compound  symmetry  case  theory  specific surface energy [J/m2]
ordered Mg0.5Zn0.5HfRh2 (10-11)  R-3m, No. 166  top layer half a plane of Mg, then Rh  r2SCAN meta-GGA  2.3